First-principles data

With r²SCAN+rVV10, we obtain for YbMg2Bi2 (P-3m1) an Yb 5d orbital occupancy per atom of 1.6, an Yb 4f orbital occupancy per atom of 13.9, a DOS-weighted average of E − EF over occupied Yb 4f states of -0.27 eV, a Bi 6s orbital occupancy per atom of 1.7, a DOS-weighted average of E − EF over occupied Bi 6s states of -11.73 eV and a Bi 6p orbital occupancy per atom of 4.5.
With DFT-r2SCAN, we obtain for monoclinic AgPt12Rh5 (C2/m) a Rh 4d orbital occupancy per atom of 8.2, a DOS-weighted average of E − EF over occupied Rh 4d states of -2.76 eV, a Pt 5d orbital occupancy per atom of 8.9, a DOS-weighted average of E − EF over occupied Pt 5d states of -3.45 eV, an Ag 4d orbital occupancy per atom of 9.8 and a DOS-weighted average of E − EF over occupied Ag 4d states of -4.62 eV.
Calculations on orthorhombic MgSc14Zr (Amm2) with DFT-r2SCAN yield a Sc 3d orbital occupancy per atom of 1.9, a DOS-weighted average of E − EF over occupied Sc 3d states of -0.87 eV, a Zr 4d orbital occupancy per atom of 3.3 and a DOS-weighted average of E − EF over occupied Zr 4d states of -0.95 eV.
With DFT-r2SCAN, we obtain for monoclinic barium tellurite (P21/c) an O 2p orbital occupancy per atom of 5.1 and an occupied O 2p band centre relative to the VBM of -1.82 eV.
With DFT-r2SCAN, we obtain for tetragonal CuGe2P4Si (I-42m) a P 3p orbital occupancy per atom of 3.7 and a DOS-weighted average of E − EF over occupied P 3p states of -5.23 eV.
With DFT-r2SCAN, we obtain for hexagonal CuLuSn (P63mc) a Sn 5s orbital occupancy per atom of 1.3, a DOS-weighted average of E − EF over occupied Sn 5s states of -8.19 eV, a Sn 5p orbital occupancy per atom of 3.3 and a DOS-weighted average of E − EF over occupied Sn 5p states of -2.95 eV.
With DFT-r2SCAN, we obtain for SrFe2PN (Cmcm) a Fe 3d orbital occupancy per atom of 6.6, a DOS-weighted average of E − EF over occupied Fe 3d states of -3.14 eV, a P 3p orbital occupancy per atom of 4.2, a DOS-weighted average of E − EF over occupied P 3p states of -4.15 eV, a N 2p orbital occupancy per atom of 4.5 and a DOS-weighted average of E − EF over occupied N 2p states of -3.50 eV.
Calculations on PuNBr (P4/nmm) with r²SCAN+rVV10 yield a Br 4p orbital occupancy per atom of 5.2 and an occupied Br 4p band centre relative to the VBM of -3.62 eV.
Calculations on hexagonal B4MnTa (P6/mmm) with DFT-r2SCAN yield a Ta 5d orbital occupancy per atom of 3.9, a DOS-weighted average of E − EF over occupied Ta 5d states of -4.99 eV, a Mn 3d orbital occupancy per atom of 5.6, a DOS-weighted average of E − EF over occupied Mn 3d states of -3.47 eV, a B 2p orbital occupancy per atom of 2.6 and a DOS-weighted average of E − EF over occupied B 2p states of -6.45 eV.
Calculations on cubic SbSnV6 (Pm-3) with DFT-r2SCAN yield a Sb 5s orbital occupancy per atom of 1.4, a DOS-weighted average of E − EF over occupied Sb 5s states of -10.81 eV, a Sb 5p orbital occupancy per atom of 3.7 and a DOS-weighted average of E − EF over occupied Sb 5p states of -4.35 eV.
With DFT-r2SCAN, we obtain for monoclinic FeRbSe3V (P21/m) a Rb 4p orbital occupancy per atom of 6.0, a DOS-weighted average of E − EF over occupied Rb 4p states of -11.65 eV, a Fe 3d orbital occupancy per atom of 6.5, a DOS-weighted average of E − EF over occupied Fe 3d states of -3.35 eV, a V 3d orbital occupancy per atom of 3.7 and a DOS-weighted average of E − EF over occupied V 3d states of -1.78 eV.
Calculations on Mn(C3H6O)2(SCN)2 (P-1) with r²SCAN+rVV10 yield a C 2p orbital occupancy per atom of 2.6, an occupied C 2p band centre relative to the VBM of -5.76 eV, an O 2p orbital occupancy per atom of 4.6, an occupied O 2p band centre relative to the VBM of -5.06 eV, a S 3p orbital occupancy per atom of 4.3 and an occupied S 3p band centre relative to the VBM of -2.98 eV.